hybrid DFT (HSE06) predicts that ordered Mg0.25Cd0.25Zn0.5O (102) (space group I-42m) (O-terminated, with MgCdZn2O2 beneath, from the bulk band edges) has a conduction band minimum below the vacuum level of 4.20 eV.

hybrid DFT (HSE06) gives the (010) surface of CuPO3F (space group P-1) (ending in half a plane of O over CuO, F, P, O, half a plane of O and F, from the bulk band edges) a conduction band minimum below the vacuum level of 4.53 eV.

hybrid DFT (HSE06) gives TmWO4Cl (110) (space group P-1) (O-terminated, with Cl and W beneath, from the bulk band edges) (remark: 4f levels left out) a conduction band minimum below the vacuum level of 4.44 eV.

DFT (r2SCAN) gives the (010) surface of CuBeGaSe3 (space group Cm) (ending in CuBeGaSe3 over CuBeGaSe3, from the bulk band edges) a conduction band minimum below the vacuum level of 3.81 eV.

hybrid DFT (HSE06) predicts that the (11-20) facet of CaPtF6 (calcium platinum fluoride) (space group P-31c) (F-terminated, with 2 F beneath, from the bulk band edges) has a conduction band minimum below the vacuum level of 4.51 eV.

hybrid DFT (HSE06) gives BaAl4Sb2O12 (110) (space group I4/m) (terminated by a half-occupied layer of Ba, with 3 O beneath, from the bulk band edges) a conduction band minimum below the vacuum level of 1.27 eV.

hybrid DFT (HSE06) predicts that WSb2O6 (100) (space group P-1) (O-terminated, with Sb beneath, from the bulk band edges) has a conduction band minimum below the vacuum level of 4.61 eV.

DFT (r2SCAN) gives CuGeO3 (02-21) (space group R-3) (Cu-terminated, with O (out of CuO2), O (out of GeO2), O (out of GeO), Ge (out of GeO), GeO (out of GeO2), O, CuO (out of CuO2), Cu, O, O and GeO beneath, from the bulk band edges) a conduction band minimum below the vacuum level of 4.41 eV.